{"formula": "the reaction SiH2* → SiH* + H* on Si/Ti-terminated C54-TiSi2(131) (axes a < b < c)", "xc": "RPBE//rev-vdW-DF2", "remark": "not checked against measurements", "ΔE of reaction with adsorbates at infinite separation [eV]": 0.09}
{"formula": "Al-to-Ta transfer of CH3CH(CH2)CH3 on Al-terminated Al3Ta(110) (Al(CH3CH(CH2)CH3)3Cl* + Ta(CH3)3Cl* → Al(CH3CH(CH2)CH3)2Cl* + Ta(CH3CH(CH2)CH3)(CH3)3Cl*)", "xc": "optB88-vdW//rev-vdW-DF2", "remark": "this method puts whole depositions too far uphill; a pose with a barely broken bond is lower", "ΔE of reaction with adsorbates at infinite separation [eV]": 0.78}
{"formula": "splitting of surface-bound SiHOC(CH3)(CHC(CH3)(O)) into surface-bound acac and SiH fragments on the NiSi2(111) slab terminated by silicon", "case": "acac: acetylacetonate", "xc": "r²SCAN+rVV10//rev-vdW-DF2", "remark": "not checked against measurements", "ΔE of reaction with adsorbates at infinite separation [eV]": 0.80}
{"formula": "W (110), bare", "case": "reaction HfCp(NMe2)3 → C11H22HfN3* + H* (by C-H scission; HfCp(NMe2)3 = (cyclopentadienyl)tris(dimethylamido)hafnium) at a full inhibitor layer of iodoethane (bound by EtI → C2H4* + I* + ½ H2; 2.7 per nm²), less one molecule per cell,, surface cell area 1.48 nm²", "xc": "r²SCAN+rVV10", "remark": "not checked against measurements; the inhibitors move aside, over an unknown barrier; the reference layer relaxed to a lower form", "reaction energy with the products still adsorbed, referenced to the separated reactants [eV]": -2.02}
{"formula": "metal–ligand bond scission on Ir(111) (Ir(cyclo[C(CHCH3)CHCHCHCH])(cod)* → Ir(cod)* + cyclo[C(CHCH3)CHCHCHCH]*)", "case": "cod: 1,5-cyclooctadiene", "xc": "r²SCAN+rVV10//rev-vdW-DF2", "remark": "this method puts whole depositions too far uphill", "ΔE of reaction with adsorbates at infinite separation [eV]": -0.54}
{"formula": "the reaction cyclo[C(CHC)CHCCHCHCH]* + O* → cyclo[C(CHC)CCCHCHCH]* + OH* on Ru(10-11)", "xc": "r²SCAN+rVV10//rev-vdW-DF2", "remark": "not checked against measurements", "ΔE of reaction with adsorbates at infinite separation [eV]": 0.35}
{"formula": "surface dissociation step C2H2* + * → CHC* + H* on Al/Sc-terminated Al3Sc(111)", "xc": "r²SCAN+rVV10//rev-vdW-DF2", "remark": "not checked against measurements", "ΔE of reaction with adsorbates at infinite separation [eV]": 0.25}
{"formula": "Si(100)-(2×1), with one H on each dimer atom", "case": "etch step F2(g) → F (on a further Si and a further Si) + F (on a further Si), with the surface's Si-Si and Si-Si parted (the first reaction of F2 near the Si-O back bond of (*O)(*Si)(*SiH)SiH; O inserted in one of its back bonds), 1.18 nm² cell", "xc": "r²SCAN+rVV10", "remark": "not checked against measurements", "ΔE (separated reactants → product) [eV]": -5.45}